Simulation summary

Cd5Hg2SeTe6 (Imm2) (+3% biaxial strain in the (001) plane, other dimensions held) was studied in PET-OMAD-S+D3(BJ) (machine-learned potential), where its strain energy per atom equals 16.29 meV atom⁻¹ and its avg. in-plane stress (+ = tension) equals 2.535 GPa.
TiZrO4 (P2/c) (under biaxial strain of +2% in the (010) plane, other dimensions fixed) was studied in r²SCAN, where its strain energy per atom equals 12.36 meV atom⁻¹ and its avg. in-plane stress (+ = tension) equals 7.409 GPa.